Simulation summary

* Si: silicon with 1 C, 1 O and 2 Si added, structure 8dbcda: PBEsol energy change from the start -0.41 eV